First-principles data

Compound	System	Theory	Remark	Result
solid Ga2I6	molecular crystal, space group P21/c, 2 formula units per primitive cell	r2SCAN+rVV10//rev-vdW-DF2	the same calculation in rev-vdW-DF2 missed its lab check on differences between like compounds; melting and decomposition are ignored	log10 of the vapor pressure in Pa (25 °C) -2.3; log10 of the vapor pressure in Pa (100 °C) 1.0; log10 of the vapor pressure in Pa (150 °C) 2.6; log10 of the vapor pressure in Pa (200 °C) 3.9; sublimation temperature at a vapor pressure of 1 Torr 406 K
MoOCl3 adsorbed on Mo(110) precovered with 23.2 B per nm²	1.12 nm² cell	rev-vdW-DF2	-	net Bader charge on the adsorbate -1.59 e; work function change on adsorption -0.38 eV; highest harmonic wavenumber of the adsorbate 642 cm-1